Calculated properties

[hybrid DFT (HSE06)] hexagonal TiPt2CoGe2 (space group P-6m2) (remark: doubtful): V/N = 14.9 Å^3/atom
[DFT (r2SCAN)] hexagonal Sc6CuTeSe (space group P-6): V/N = 20.9 Å^3/atom
[DFT-LDA] trigonal GaAlPSb (space group P3m1): c44 = 30.33 GPa, νH = 0.265, Vickers hardness (empirical model) = 5.554 GPa, polycrystalline longitudinal sound velocity = 5.152 km/s, vt (polycrystal) = 2.912 km/s, Debye temperature from elastic constants = 334.9 K
[DFT (r2SCAN)] monoclinic Tl2NbBr6 (space group C2/m): V/N = 31.8 Å^3/atom